| Compound | Case | Method | Remark | Result |
|---|---|---|---|---|
| perovskite BaZrO3 with 2 Bi for Ba and 1 Ba vacancy in 8 formula units | lowest arrangement found, stress-free, space group P4mm, pseudocubic axes a ≤ b ≤ c, single domain at 0 K and fixed strain | DFT (PBEsol) | not checked against measurements; the cell is polar, so this may be a frozen ferroelectric's response | permittivity between fields of ±1 MV/cm (along b) 31.9; polarization induced by 1 MV/cm (along b) 2.74 μC/cm²; energy density stored at 1 MV/cm (along b) 1.37 J/cm³ |
| rutile TiO2 with 2 Ga for Ti and 1 W for Ti in 16 formula units | lowest arrangement found, stress-free, space group Fmm2, the ideal rutile cell's axes a ≤ b, single domain at 0 K and fixed strain | r²SCAN+rVV10 with PBEsol's Born charges and ε∞ | this method missed its lab check; the cell is polar, so this may be a frozen ferroelectric's response; undoped rutile TiO2 comes out much too soft | permittivity between fields of ±1 MV/cm (along b) 163; polarization induced by 1 MV/cm (along b) 14.38 μC/cm²; energy density stored at 1 MV/cm (along b) 6.26 J/cm³ |
| RP-structured Ba5Hf4O13 | relaxed to zero stress, space group I4/mmm, axes of the undistorted Ruddlesden-Popper cell, a ≤ b, monodomain at 0 K, strain clamped | r²SCAN+rVV10 with PBEsol's Born charges and ε∞ | not checked against measurements | permittivity between fields of ±1 MV/cm (along b) 32.5; polarization induced by 1 MV/cm (along b) 2.79 μC/cm²; energy density stored at 1 MV/cm (along b) 1.38 J/cm³ |
| rocksalt CaO with 4 Ca replaced by Ba in a supercell of 16 formula units | one SQS supercell relaxed to zero stress, P1 symmetry, a_pc ≤ b_pc ≤ c_pc, monodomain, fixed-strain response at T = 0 K | DFT (LDA) | not checked against measurements | permittivity between fields of ±1 MV/cm (along a) 23.7; polarization induced by 1 MV/cm (along a, in the stiffer sense) 2.00 μC/cm²; energy density stored at 1 MV/cm (along a, in the stiffer sense) 0.99 J/cm³; polarization induced by 1 MV/cm (along a, in the softer sense) 2.03 μC/cm²; energy density stored at 1 MV/cm (along a, in the softer sense) 1.01 J/cm³ |